Calculated properties

| crystal | symmetry | system | theory | remark | result |
|---|---|---|---|---|---|
| ruthenium metal | P6_3/mmc | substitutional Ti solute on the Ru site at a coherent (10-12) twin boundary | r²SCAN | - | Bader charge of Ti on the tighter site in the fault plane 1.40 e; d_NN(Ti), tighter site in the fault plane 2.521 angstrom; Bader charge of Ti far from the fault 1.45 e; shortest interatomic distance to Ti at a site far from the fault 2.654 angstrom; relaxation volume Ω_rel in the bulk-like region distant from the fault 1.8 Å3 |
| Hf0.5Zr0.5O2 in the polar orthorhombic Pca2_1 phase | - | ε_biax = 0%, (101) film, one Hf16Zr16O64 SQS, monodomain, axes: 1 long, 3 along P (P = 0 in fluorite) | r²SCAN | not checked against measurements | d33,f (clamped film, out-of-plane) -4.11 pm/V |
| amorphous In-Ga-Zn oxide (In:Ga:Zn = 1:3:2) | - | In atom (neighbours O at 1.96, 2.08, 2.10 and 2.14 Å; nearest metal Ga at 3.14 Å; 2.45 Å from the defect) at an O vacancy (charge +2; the missing O was bonded to 1 In, 1 Ga and 2 Zn; nearest metals In at 2.4 Å, Zn at 2.5 Å, Zn at 2.8 Å, Ga at 3.0 Å and Ga at 3.3 Å) | LAK on r2SCAN geometries | such values missed their lab check, which had only other elements; a learned potential made the glass | indium-115 quadrupolar coupling C_Q -292 MHz; EFG tensor asymmetry 0.46 |
| O3 adsorbed on α-cristobalite SiO2(101) with 2.4 –OSi(CH3)3 and 2.4 –OH per nm² | - | molecular adsorption, coverage 0.61 nm⁻² | r2SCAN+rVV10 | one of several forms of this termination; at best metastable, as a reacted form is lower in r2SCAN+rVV10 | Q_Bader(adsorbate), net -0.03 e; VL shift upon adsorption 0.03 eV |
| fluorinated monoclinic HfO2(-111) surface (18.3 F/nm²) | - | O atom (bonded to H and C; donating an H bond to F) of intact adsorbed HCOOH, surface coverage 0.76 nm⁻² | HSE06 ΔSCF on r2SCAN+rVV10 geometries | its lab check passed, but had no case like this; the surface is metastable, as it has a lower form; a bond of the surface opens | O 1s XPS binding energy referred to the vacuum level of the surface before adsorption and calibrated to a single measured peak 541.02 eV; O 1s core-level shift with respect to the substrate line 3.07 eV |
| gaseous TiF4(py)⁻ | - | doublet, in loosely held pieces, anion of: tetrafluoro(pyridine)titanium | ωB97X-D3(BJ) | - | closest Ti-F distance 1.857 angstrom; R_Ti–N 6.790 angstrom |
| clean (11-20)-oriented AlN surface | - | reaction InCH3(g) → InCH3* (adsorption of a growth species), 1.07 nm² surface cell | HSE06-D3(BJ)//r2SCAN+rVV10 | its k-points omit Γ, so the gap may be too wide | theoretical gap of the thin slab with its surface states (before adsorption) 4.74 eV; highest occupied level of the slab (before adsorption, relative to vacuum) -6.54 eV; lowest unoccupied level of the slab (before adsorption, relative to vacuum) -1.80 eV; theoretical gap of the thin slab with its surface states (with the molecule adsorbed) 3.46 eV; highest occupied level of the slab (with the molecule adsorbed, relative to vacuum) -5.66 eV; lowest unoccupied level of the slab (with the molecule adsorbed, relative to vacuum) -2.20 eV |
| unpassivated Cu(111) surface | - | reaction RuO4 → RuO3* + O* (dissociative adsorption), surface cell area 0.88 nm² | rev-vdW-DF2//r2SCAN+rVV10 | not checked against measurements; a structure isn't fully relaxed | product energy referenced to the separated reactants -1.96 eV |
| Rh | Fm-3m | Ga on Rh's site at the 1/2⟨110⟩ edge dislocation, Burgers vector 1/2⟨110⟩, line along ⟨112⟩, glide plane (111), one defect per 9.3 Å of line | GGA-PBEsol | - | nearest-neighbor distance of Ga in the bulk 2.68 angstrom; Löwdin atomic charge on Ga (bulk) -0.70 e |
| InGaZnO4 | P2/m | Ga on Zn's site next to N on O's site, Ga and Zn ordered in rows, charge +1, spin 1/2, on the O site with 2 Ga and 2 Zn at a mean 2.03 Å, about Cs symmetry, nucleus: O with 2 Ga at 1.89 to 2.17 Å and 2 Zn at 1.96 to 1.99 Å, 2.79 Å from the atom with the most spin, mean of 2 alike | r2SCAN on HSE06 geometries | the sign means little, as η is near 1 | ¹⁷O quadrupole coupling constant 2.52 MHz |
| amorphous phase of In-Ga-Zn-O with 2:1:2 cation stoichiometry | - | O atom (bonded to 2 In, 1 Ga and 1 Zn at 1.87 to 2.22 Å), defect-free quenched configuration #2 | r²SCAN | such values missed their lab check; a learned potential made the glass | NQCC C_Q for ¹⁷O -1.89 MHz; EFG tensor asymmetry 0.74 |
| tetragonal P42/nmc HfO2 with V substituting 3.12% of the cation sites and N substituting 1.56% of the anion sites | - | stress-free, Hf31VO63N SQS supercell, one configuration | DFT-LDA | not checked against measurements; the tetragonal cell is distorted, and is tetragonal only on average | ε_∞ (mean) 5.27 |